Simulation summary

* a-In–Ga–Zn–O with cation ratio In:Ga:Zn = 2:1:3, O atom (bonded to 1 In, 1 Ga and 2 Zn; to 1 In, 1 Ga and 3 Zn without the defect; 3.08 Å from the defect) at interstitial H (charge -1; as a hydroxyl; nearest metals Zn at 2.5 Å, In at 2.7 Å, Zn at 2.7 Å, Zn at 2.8 Å and In at 3.1 Å): LAK on r²SCAN geometries (remark: such values missed their lab check; a learned potential made the glass; metals trap two of the electrons, and in HSE06 such forms are almost never as stable as charge +1; includes a lasting rearrangement of the glass) ¹⁷O QCC (C_Q) 2.25 MHz
* amorphous In-Ga oxide (In:Ga = 1:5), O atom (bonded to 3 Ga; 3.61 Å from the defect) at interstitial H (charge -1; as a hydroxyl; nearest metals Ga at 2.3 Å, Ga at 2.6 Å, In at 2.7 Å, Ga at 2.8 Å and Ga at 3.1 Å): HSE06 on r²SCAN geometries (remark: such values missed their lab check; a learned potential made the glass; metals trap two of the electrons, and in HSE06 such forms are almost never as stable as charge +1) ¹⁷O QCC (C_Q) 6.20 MHz